Calculated properties

A Ta-for-C substitution in 4H-silicon carbide (No. 186) (4H polytype, quasi-cubic (k) C site, charge +1, Ta relaxed off the site, no free-carrier scattering, averaged over directions) was studied in r2SCAN + T-matrix and Boltzmann transport (remark: this method missed its lab check on dopants that give free carriers; the defect's scattering is probably a little low), where its lattice thermal conductivity at 300 K (1e17 defects/cm³) equals 421 W/(m K), its lattice thermal conductivity at 300 K (1e18 defects/cm³) equals 378 W/(m K), its lattice thermal conductivity at 300 K (1e19 defects/cm³) equals 257 W/(m K) and its lattice thermal conductivity at 300 K (1e20 defects/cm³) equals 101 W/(m K).